{"compound": "a-Sb0.24Te0.17S0.59", "method": "r2SCAN meta-GGA", "zero-frequency dielectric constant": 14.975}
{"compound": "intermetallic V4MoMn3", "space_group": "P4/mmm, tetragonal", "method": "r2SCAN with spin–orbit coupling", "magnetocrystalline anisotropy K [MJ/m³]": -0.32, "anisotropy energy E_ani [meV per magnetic atom]": -0.031}
{"compound": "intermetallic Ni2PdPt2", "space_group": "C2/m, monoclinic", "method": "r2SCAN with spin–orbit coupling", "magnetocrystalline anisotropy K [MJ/m³]": 4.85, "anisotropy energy E_ani [meV per magnetic atom]": 1.0, "μ₀H_a [T]": 25, "magnetic hardness parameter κ": 5.04, "theoretical maximum energy product [kJ/m³]": 48}
{"compound": "AlAs (110) (F-43m) covered by TaN (10-10) (P-62m)", "method": "r2SCAN+rVV10", "remark": "this method failed a lab check: work of separation", "W_sep [J/m^2]": 1.66}